Simulation summary

Calculations on K2Li4Mn3S6 (Cmm2) with r2SCAN yield a formation energy of -1.3 eV per atom.
With r²SCAN+rVV10, we obtain for TlF3 (Pnma) a net magnetic moment of 0.0 μB per atom.
Calculations on Cs2LiAuS2 (Cccm) with an optimally tuned hybrid with spin-orbit coupling yield a calculated band gap of 3.6 eV.
Calculations on δ′-LiAl3 (Pm-3m) with PBE yield a bulk modulus of 64 GPa.
With PBE, we obtain for Ta3Mo2Ga3C (P6_3/mcm) a net magnetic moment of 0.0 μB per atom.
With r²SCAN+rVV10, we obtain for Rb2Pb2S3 (C2/c) a density of 5.07 g/cm³, an energy above competing phases of -15 meV/atom and a cohesive energy of 3.40 eV/atom.
With r2SCAN, we obtain for Rb2Ba2Bi3 (I213) a net magnetic moment of 0.0 μB per atom.
Calculations on LuFe4Al8 (I4/mmm) with PBE yield a formation energy of -0.4 eV per atom.
With r²SCAN+rVV10, we obtain for TlAu4I5 (Cmm2) a net magnetic moment of 0.0 μB per atom.
With r2SCAN, we obtain for LiIn2SbO6 (Pmn2_1) a density of 6.18 g/cm³, an energy above competing phases of -13 meV/atom and a cohesive energy of 4.46 eV/atom.
With r²SCANh, we obtain for CrF2 (P2_1/c) a calculated band gap of 3.0 eV.
Calculations on SrSnP (P4/nmm) with PBE yield a formation energy of -0.8 eV per atom.
With LAK, we obtain for KLi2P (Pmmn) a net magnetic moment of 0.0 μB per atom.
Calculations on InCr5S8 (C2/m) with r2SCAN yield a density of 4.06 g/cm³, an energy above competing phases of -1 meV/atom and a cohesive energy of 4.09 eV/atom.
Calculations on Rb6NaSbTe (Imm2) with r2SCAN yield a net magnetic moment of 0.0 μB per atom.
With PBE, we obtain for LaMgOsSi2 (P4/nmm) a volume of 20 Å³ per atom.
With PBE, we obtain for YPtSi2 (Immm) a volume of 18 Å³ per atom.
Calculations on Gd2LuGaO6 (Cmc2_1) with r2SCAN yield a net magnetic moment of 0.0 μB per atom.
Calculations on Cs2MgAs2 (Ibam) with HSE06 yield a calculated least direct gap of 1.10 eV.
Calculations on SrC6 (P6_3/mmc) with r2SCAN yield a formation energy of -0.1 eV per atom.
Calculations on SmNi4Cd (F-43m) with r2SCAN (remark: 4f moments left out) yield a largest atomic moment of 0.25 μB, a magnetisation of 0.10 T, a size of the spin polarisation at Fermi level of 40 % and a lead of parallel spins over the best other order of 8 meV per magnetic atom.
Calculations on K2MnAuF8 (C2/m) with r²SCAN+U+rVV10 yield a density of 4.11 g/cm³ and an energy above competing phases of 85 meV/atom.
With the Bethe-Salpeter equation (on r²SCAN's bands, from G0W0's gap), we obtain for Cs2TlAlF6 (Fm-3m) (gap: G0W0) a calculated photon energy of the first bright exciton (counted from G0W0's gap) of 7.41 eV.
Calculations on K3Mn2F7 (I4/mmm) with r2SCAN yield a density of 3.19 g/cm³, an energy above competing phases of -1 meV/atom and a cohesive energy of 4.25 eV/atom.